Computed values

r2SCAN+rVV10 predicts that rhombohedral ordered GaAsS₀.₅Te₂.₅ (space group R3m) has a density ρ of 6.083 g/cm3, an average distance from each atom to its closest neighbor of 2.744 angstrom, a cell length a of 3.940 angstrom, a length of lattice vector c of 58.45 angstrom and an average first-shell bond length around the Ga site of 2.712 angstrom.